DFT results

- Ga-substituted polar orthorhombic Hf₀.₅Zr₀.₅O₂ with Ga on 6.25% of cation sites and 1.56% of the O sites vacant to compensate it, (111) thin film under +1% biaxial strain, one quasirandom Hf₁₅Zr₁₅Ga₂O₆₃ supercell: r2SCAN+rVV10 Z*(Ga), mean 3.49 e, Z*(Hf), mean 5.21 e, Z*(Zr), mean 5.29 e, Z*(O), mean -2.61 e
- ZrO₂:Ga,Sc (P21/c monoclinic), Ga on 6.25% and Sc on 6.25% of cation sites, compensating vacancies on 3.12% of O sites, σ = 0, single SQS configuration, Zr₂₈Ga₂Sc₂O₆₂: r2SCAN+rVV10 Z*(Ga), mean 3.41 e, Z*(Zr), mean 5.23 e, Z*(Sc), mean 3.99 e, Z*(O), mean -2.60 e
- tetragonal (P42/nmc) ZrO2 with Ga on 12.5% of the cation sites and compensating vacancies on 3.12% of the O sites, clamped to the polar phase's (001) plane at -2% biaxial strain, in its own lowest orientation, one quasi-random Zr28Ga4O62 cell: r2SCAN+rVV10 (remark: the tetragonal cell is distorted, and is tetragonal only on average) Z*(Ga), mean 3.36 e, Z*(Zr), mean 5.33 e, Z*(O), mean -2.62 e
- monoclinic (P21/c) Hf0.5Zr0.5O2 with Ga on 12.5% of the cation sites and compensating vacancies on 3.12% of the O sites, clamped to the polar phase's (001) plane at 0% biaxial strain, in its own lowest orientation, one quasi-random Hf14Zr14Ga4O62 cell: r2SCAN+rVV10 Z*(Ga), mean 3.49 e, Z*(Hf), mean 5.11 e, Z*(Zr), mean 5.15 e, Z*(O), mean -2.54 e
- wurtzite GaN with B on 16.7% of the cation sites, (0001) film at +3% biaxial strain, one quasi-random Ga40B8N48 cell: r2SCAN+rVV10 mean Z* of Ga normal to the c axis 2.66 e, average cc component of the Born effective charge tensor of Ga 2.79 e, mean Z* of B normal to the c axis 2.41 e, average cc component of the Born effective charge tensor of B 2.44 e, mean Z* of N normal to the c axis -2.62 e, average cc component of the Born effective charge tensor of N -2.73 e
- polar orthorhombic (Pca21) HfO2 with Ga on 12.5% of the cation sites and Nb on 12.5% of the cation sites, stress-free, one quasi-random Hf24Ga4Nb4O64 cell: r2SCAN+rVV10 Z*(Ga), mean 3.60 e, Z*(Hf), mean 5.25 e, Z*(Nb), mean 6.12 e, Z*(O), mean -2.57 e
- wurtzite GaN with Yb on 4.17% of the cation sites, stress-free, one quasi-random Ga46Yb2N48 cell: r2SCAN+rVV10 mean Z* of Ga normal to the c axis 2.64 e, average cc component of the Born effective charge tensor of Ga 2.77 e, mean Z* of Yb normal to the c axis 2.91 e, average cc component of the Born effective charge tensor of Yb 3.20 e, mean Z* of N normal to the c axis -2.65 e, average cc component of the Born effective charge tensor of N -2.79 e
- wurtzite GaN with Mg on 8.33% of the cation sites and O on 8.33% of the anion sites, σ = 0, single SQS configuration, Ga₄₄Mg₄N₄₄O₄: r2SCAN+rVV10 mean Z* of Ga normal to the c axis 2.63 e, average cc component of the Born effective charge tensor of Ga 2.75 e, mean Z* of Mg normal to the c axis 1.95 e, average cc component of the Born effective charge tensor of Mg 2.03 e, mean Z* of N normal to the c axis -2.58 e, average cc component of the Born effective charge tensor of N -2.70 e